the reaction TiI4(g) + 4 SiHCl3(g) + 2 H2(g) → TiSi2(s) + 2 SiCl4(g) + 4 HCl(g) + 4 HI(g) by r2SCAN+rVV10//rev-vdW-DF2 (remark: this method missed its lab check, putting depositions too far uphill) → E_elec(products) − E_elec(reactants) 6.23 eV, Gibbs reaction energy at 200 °C, all gases at 1 bar each 4.35 eV, Gibbs reaction energy at 300 °C, all gases at 1 bar each 3.99 eV, Gibbs reaction energy at 400 °C, all gases at 1 bar each 3.64 eV
adsorbed layer of Br atoms on N/Ti-terminated TiN(100), simulation cell of 1.07 nm² in the surface plane by r2SCAN+rVV10//rev-vdW-DF2 (remark: not checked against measurements) → E_f per adsorbate at 0.9 nm⁻² (average, referenced to Br2(g)) -2.60 eV, E_f per adsorbate at 1.9 nm⁻² (average, referenced to Br2(g)) -2.49 eV, E_f per adsorbate at 2.8 nm⁻² (average, referenced to Br2(g)) -2.41 eV, E_f per adsorbate at 3.7 nm⁻² (average, referenced to Br2(g)) -2.35 eV, E_f per adsorbate at 5.6 nm⁻² (average, referenced to Br2(g)) -2.23 eV, E_f per adsorbate at 6.5 nm⁻² (average, referenced to Br2(g)) -2.13 eV
process TaCl4(OCH2CF3)(g) + e⁻ → TaCl4(g) + OCH2CF3⁺(g, rearranged) + 2e⁻ by ωB97M-V//ωB97X-D3(BJ) (remark: not checked against measurements) → thermodynamic threshold energy at 0 K 11.71 eV
free-standing HfO2 slab (parent phase: monoclinic P21/c, orientation: (100), cation layers: 6), clean surface, 1×2 supercell by r2SCAN+rVV10 (remark: not checked against measurements) → vertical distance from cation layer 1 to cation layer 2, counted from the surface and averaged over the upper and lower faces 2.189 Å, vertical distance from cation layer 2 to cation layer 3, counted from the surface and averaged over the upper and lower faces 2.786 Å, vertical distance from cation layer 3 to cation layer 4, counted from the surface and averaged over the upper and lower faces 2.233 Å
H2_ad → 2 H_ad on Mo(110) with a preadsorbed Cl layer of 8.9 atoms nm⁻², simulation cell of 1.12 nm² in the surface plane by harmonic transition-state theory on r2SCAN+rVV10//rev-vdW-DF2 (remark: the same calculation in rev-vdW-DF2 missed its lab check on clean surfaces' barriers) → base-10 logarithm of the forward reaction rate constant in s⁻¹ at 200 °C 4.7, base-10 logarithm of the forward reaction rate constant in s⁻¹ at 300 °C 5.4, base-10 logarithm of the forward reaction rate constant in s⁻¹ at 400 °C 5.9, common logarithm of the reaction probability per surface collision from the gas phase at 300 °C, layer blocking not included -5.7
gaseous In(OEt)3, name: triethoxoindium by ωB97M-V//ωB97X-D3(BJ) → In-centred 5s character of the orbital holding the additional electron in the structurally relaxed anion 35 %, In-centred 5p character of the orbital holding the additional electron in the structurally relaxed anion 31 %, O-centred 2p character of the orbital holding the additional electron in the structurally relaxed anion 22 %, fraction of the relaxed anion's excess-electron orbital outside the occupied free-atom shells 4 %, rms radius of the anion orbital holding the extra electron after geometry relaxation 2.0 Å
surface reaction CH3C(C)CHC(C)CH2(ads) + O(ads) → CH3C(C)CHC(C)CH(ads) + OH(ads) on Ru(0001) by optB88-vdW//rev-vdW-DF2 (remark: not checked against measurements) → reaction energy for separately adsorbed reactants and products 1.00 eV
pristine Cu(111), ordered monolayer of the thiol C11H24OS (R-SH → RS* + ½ H2, R = 11-hydroxyundecyl), packing density 3.64 molecules/nm², 1 per supercell by rev-vdW-DF2 (remark: this kind of calculation missed its lab check; without the metal adatoms that real thiolates bind; such changes were mostly too negative) → overlayer-induced change in work function ΔW -1.20 eV